Q: What does r²SCAN give for CuLi$_{2}$Sb (F$\bar{4}$3m, No. 216) (300 K)?
A: The frequency ω at which the normalized cumulative κ$_{L}$ of 100 nm grains reaches 50% is 67 1/cm and the frequency ω at which the normalized cumulative κ$_{L}$ of 100 nm grains reaches 90% is 100 1/cm.

Q: What does r2SCAN+rVV10 give for Ag$_{4}$BaBr$_{6}$ (I$\bar{4}$2m, No. 121) (remark: has imaginary modes)?
A: The frequency of the most unstable phonon mode is -22 1/cm, the upper limit of the phonon spectrum is 186 1/cm and the zone-center wavenumber ν$_{LO}$ of the highest longitudinal mode is 186 1/cm.

Q: What does r2SCAN+rVV10 give for α-TiNI (Pmmn) (at 300 K)?
A: The single-grain lattice thermal conductivity κ$_{l}$ (a axis, 100 nm grain) is 8.7 W/m-K, the κ$_{L}$ along b in a single 100 nm grain is 10 W/m-K and the grain-interior phonon thermal conductivity parallel to c at 100 nm grain size is 0.54 W/m-K.

Q: What does r2SCAN + spin-orbit coupling give for CB electrons in V$_{3}$BiO$_{9}$ (C222$_{1}$, No. 20) (remark: The electrons are so heavy that they may hop rather than move in bands, which the calculation assumes)?
A: The S (600 K, doping 1e+18 cm⁻³) is -759 μV/K, the S (600 K, doping 1e+19 cm⁻³) is -561 μV/K, the S (600 K, doping 1e+20 cm⁻³) is -362 μV/K and the S (600 K, doping 1e+21 cm⁻³) is -160 μV/K.

Task: estimate the r2SCAN+rVV10 and r2SCAN result for BaGeS$_{3}$ (P2$_{1}$/c, No. 14).
Answer: frequency of the strongest IR mode 425 1/cm, integrated molar absorption coefficient of the strongest IR band 270 km/mol, infrared intensity sum 1485 km/mol and maximum polar-mode LO frequency ω$_{LO}$ 451 1/cm

Task: estimate the r2SCAN + spin-orbit coupling result for BiAsTeSe$_{2}$ (R3m, No. 160) (remark: The undoped crystal's own electrons and holes change the coefficient by 10 μV/K or more up to 10¹⁸ per cm³ at 300 K, up to 10¹⁹ at 600 K and up to 10²⁰ at 900 K, and the second set's often at heavier doping and lower temperature too. Those values, of which some even have their sign reversed, hang on the gap, and on giving electrons and holes the same relaxation time. r2SCAN usually makes a gap too narrow. HSE06 gives these bands a gap of 0.24 eV).
Answer: intrinsic Seebeck coefficient along the a axis at 300 K -154 μV/K, intrinsic Seebeck coefficient along the a axis at 600 K -87 μV/K, intrinsic Seebeck coefficient along the a axis at 900 K -68 μV/K, intrinsic c-axis thermopower at 300 K 83 μV/K, intrinsic c-axis thermopower at 600 K 168 μV/K and intrinsic c-axis thermopower at 900 K 167 μV/K

Task: estimate the HSE06 + spin-orbit coupling result for Sb$_{2}$Se$_{2}$S (R$\bar{3}$m, No. 166).
Answer: electrical conductivity per relaxation time σ/τ of the undoped material at 300 K 0.013 ×10¹⁸ per Ω m s, electrical conductivity per relaxation time σ/τ of the undoped material at 600 K 0.22 ×10¹⁸ per Ω m s and electrical conductivity per relaxation time σ/τ of the undoped material at 900 K 0.80 ×10¹⁸ per Ω m s

Task: estimate the r2SCAN + spin-orbit coupling result for CB electrons in InLiSi$_{2}$O$_{6}$ (C2/c, No. 15).
Answer: S (300 K, doping 1e+18 cm⁻³) -397 μV/K, S (300 K, doping 1e+19 cm⁻³) -207 μV/K and S (300 K, doping 1e+20 cm⁻³) -65 μV/K

Task: estimate the r²SCAN result for SnAuY (P6$_{3}$mc, No. 186) (remark: without LO-TO splitting).
Answer: top zone-centre optical mode 182 1/cm

Q: What does r²SCAN give for InRhLa (P$\bar{6}$2m, No. 189)?
A: The upper limit of the phonon spectrum is 179 1/cm, the mean phonon frequency is 96 1/cm, the Debye temperature from the mean lattice vibrational frequency is 184 K, the widest gap in the phonon density of states is 11 1/cm, the E$_{ZPE}$ is 17.9 meV atom⁻¹ and the c$_{v}$ at 298 K is 0.206 J g⁻¹ K⁻¹.

Task: estimate the r²SCAN result for SrO (Pm-3m).
Answer: maximum polar-mode LO frequency ω$_{LO}$ 461 1/cm
Experiment gives SrO (cubic, Fm-3m) a zone-centre LO phonon of 487 cm⁻¹.

Q: What does r2SCAN+rVV10 give for Ba3GdInS6 (R-3c) (remark: without LO-TO splitting)?
A: The top zone-centre optical mode is 315 1/cm.

Q: What does r²SCAN give for IrBiO$_{4}$ (C2/c, No. 15)?
A: The mean phonon frequency is 338 1/cm, the Debye temperature from the mean lattice vibrational frequency is 648 K, the widest gap in the phonon density of states is 9 1/cm, the E$_{ZPE}$ is 62.9 meV atom⁻¹ and the c$_{v}$ at 298 K is 0.251 J g⁻¹ K⁻¹.

Task: estimate the r2SCAN+U result for CeCrB$_{2}$O$_{6}$ (R$\bar{3}$, No. 148).
Answer: rms atomic displacement of cerium per Cartesian direction at 298 K 0.082 angstrom, rms atomic displacement of chromium per Cartesian direction at 298 K 0.063 angstrom, rms atomic displacement of boron per Cartesian direction at 298 K 0.074 angstrom and rms atomic displacement of oxygen per Cartesian direction at 298 K 0.088 angstrom

Task: estimate the r²SCAN result for Bi$_{2}$S$_{3}$O$_{12}$ (C2/c, No. 15).
Answer: first moment of the normalized bismuth partial phonon density of states 89 1/cm, first moment of the normalized sulfur partial phonon density of states 671 1/cm and first moment of the normalized oxygen partial phonon density of states 493 1/cm

Q: What does r²SCAN give for CaLuO$_{4}$B (Pnma, No. 62) (600 K)?
A: The frequency ω at which the normalized cumulative κ$_{L}$ of 100 nm grains reaches 50% is 71 1/cm and the frequency ω at which the normalized cumulative κ$_{L}$ of 100 nm grains reaches 90% is 412 1/cm.